Calculated properties

Calculations on NbRuNiAl [No. 119] (pressurized to 8 GPa) with HSE03+SOC yield a theoretical band gap of 0.00 eV.